tantalum silicide Ta2Si in I4/mcm, No. 140, freestanding [100]-oriented nanowire, 0.63 nm in diameter,, 12 atoms per repeat, as Ta8Si4 by PBEsol on rescaled r²SCAN geometries → largest atomic magnetic moment 0.11 μB, lowest atomic magnetic moment (negative if opposed to the largest) 0.00 μB, net sum of the atomic magnetic moments (per 12-atom cell) 0.38 μB
Al2Sc in Fd-3m, free-standing 0.36 nm thick (110) film, 3 atomic layers, both faces Al-terminated by DFT (r2SCAN) (remark: magnetic here, unlike the bulk, perhaps spuriously) → largest atomic magnetic moment 0.26 μB, lowest atomic magnetic moment (negative if opposed to the largest) -0.08 μB, net sum of the atomic magnetic moments (per 8-atom cell) 0.49 μB
NbAs in I41md, free-standing 1.13 nm thick (112) film, 10 atomic layers, unlike faces with the top one Nb-terminated, with 3.2 N atoms/nm² adsorbed in an ordered layer on the top face by DFT (r2SCAN) (remark: magnetic here, unlike the bulk, perhaps spuriously; functionals differ widely on its moments) → largest atomic magnetic moment 0.67 μB, lowest atomic magnetic moment (negative if opposed to the largest) -0.15 μB, net sum of the atomic magnetic moments (per 21-atom cell) 0.92 μB
OsAl intermetallic in Pm-3m, No. 221, freestanding [100]-oriented nanowire, 1.47 nm in diameter,, 38 atoms per repeat, as Al19Os19 by RPBE on rescaled r²SCAN geometries (remark: functionals differ widely on its moments) → largest atomic magnetic moment 0.37 μB, lowest atomic magnetic moment (negative if opposed to the largest) -0.03 μB, net sum of the atomic magnetic moments (per 38-atom cell) 1.47 μB
Ni in Fm-3m, No. 225, substrate-free layer, 2.94 nm thick, parallel to the (100) plane, 17 atomic layers by RPBE on rescaled PBEsol geometries → largest atomic magnetic moment 0.74 μB, lowest atomic magnetic moment (negative if opposed to the largest) 0.65 μB, net sum of the atomic magnetic moments (per 17-atom cell) 11.40 μB
C in Fd-3m, No. 227, decohesion at a (111) layer of interstitial lithium atoms, 4.56 Li per nm² or 1 per 4 primitive cells of the plane, neutral cell, cut between atomic planes 1.54 Å apart by DFT (r2SCAN) → largest atomic magnetic moment (rigidly separated, far apart) 0.55 μB
iridium silicide IrSi in Pnma, No. 62, substrate-free layer, 0.83 nm thick, parallel to the (101) plane, 12 atomic layers, both faces Ir-terminated and cut 0.21 Å above the next Si layer by DFT (r2SCAN) (remark: magnetic here, unlike the bulk, perhaps spuriously; functionals differ widely on its moments) → largest atomic magnetic moment 0.15 μB, lowest atomic magnetic moment (negative if opposed to the largest) -0.03 μB, net sum of the atomic magnetic moments (per 16-atom cell) 0.18 μB
Os in P63/mmc, No. 194, substrate-free layer, 3.01 nm thick, parallel to the (11-20) plane, 22 atomic layers by RPBE on rescaled r²SCAN geometries (remark: functionals differ widely on its moments) → largest atomic magnetic moment 0.21 μB, lowest atomic magnetic moment (negative if opposed to the largest) 0.00 μB, net sum of the atomic magnetic moments (per 44-atom cell) 0.96 μB
Al3Ti in I4/mmm, free-standing 0.86 nm diameter [110] nanowire, D022 structure, 20 atoms per repeat, as Al15Ti5 by DFT (r2SCAN) (remark: magnetic here, unlike the bulk, perhaps spuriously; a lower magnetic state may have been missed) → largest atomic magnetic moment 1.60 μB, lowest atomic magnetic moment (negative if opposed to the largest) -1.22 μB, net sum of the atomic magnetic moments (per 20-atom cell) 1.46 μB
Ni2Si in Pnma, free-standing 0.64 nm diameter [100] nanowire, 15 atoms per repeat, as Ni10Si5 by PBEsol on rescaled r²SCAN geometries (remark: partly reconstructed from the ideal cut; functionals differ widely on its moments) → largest atomic magnetic moment 0.00 μB
BP in F-43m, No. 216, mode I cleavage on (111), cut between atomic planes 1.96 Å apart, with B outermost on one side and P on the other by DFT (r2SCAN) → largest atomic magnetic moment (at a rigid opening of 1.4 Å) 0.15 μB, largest atomic magnetic moment (at a rigid opening of 1.9 Å) 0.25 μB, largest atomic magnetic moment (at a rigid opening of 2.6 Å) 0.30 μB, largest atomic magnetic moment (at a rigid opening of 3.6 Å) 0.32 μB
Al3Zr intermetallic in I4/mmm, No. 139, freestanding [110]-oriented nanowire, 0.48 nm in diameter,, D023 structure, 6 atoms per repeat, as Al4Zr2 by RPBE on rescaled r²SCAN geometries → largest atomic magnetic moment 0.36 μB, lowest atomic magnetic moment (negative if opposed to the largest) -0.02 μB, net sum of the atomic magnetic moments (per 6-atom cell) 0.72 μB